Q: What does r2SCAN+rVV10 give for the (101̄0) surface of Zn₃Au₂ [P3̄m1]?
A: The surface energy is 1.19 J/m2.